DFT results

| crystal | case | functional | remark | cross section at the 1st of 5 maxima in the O K-edge NEXAFS spectrum [Mb] | O K-edge XAS intensity at the top of peak 2 of 5 (as a cross section) [Mb] | oxygen K-edge X-ray absorption cross section at peak 3 of 5 [Mb] | σ_peak (O K-edge, peak 4 of 5) [Mb] | σ_peak (O K-edge, peak 5 of 5) [Mb] |
|---|---|---|---|---|---|---|---|---|
| amorphous InGaZnO4 cooled from the melt at 270 K/ps | O atom (neighbours Zn at 1.98 Å (which has 4 O), Zn at 1.99 Å (5 O), In at 2.04 Å (4 O), Zn at 2.18 Å (4 O); 3.21 Å from the defect) at an O vacancy (charge +2; the missing O was bonded to 2 In and 1 Ga; nearest metals Ga at 1.9 Å, In at 2.4 Å, In at 2.6 Å, Ga at 3.5 Å and Ga at 3.5 Å), broadened by 1 eV, energy scale aligned to the experimental peak of ZnO | r2SCAN with a full core hole | not checked against measurements; a learned potential made the glass | 0.35 | 0.97 | 0.76 | 0.52 | 0.42 |